{"compound": "F-terminated amorphous SiO2 (4.1 F nm⁻²)", "system": "surface Si atom (bonded to 4 O, and to O of the adsorbate; 3.1 Å below the adsorbate-free surface's top heavy atom) beside intact adsorbed BuPO3H2, at a coverage of 0.69/nm²", "method": "r²SCAN ΔSCF on r²SCAN+rVV10 geometries", "remark": "its lab check passed, but had no case like this; one small patch, and a learned potential made the glass; the surface is metastable, as it has a lower form", "Si 2p3/2 core ionization energy (relative to the vacuum level of the surface with no adsorbate, calibrated using one experimental peak) [eV]": 109.56, "XPS chemical shift of Si 2p3/2 from the substrate component [eV]": 0.05, "Si 2p3/2 CLS in the initial-state approximation, relative to the substrate peak [eV]": 0.27, "Si 2p3/2 core-level shift from the substrate line (final-state part only) [eV]": -0.22}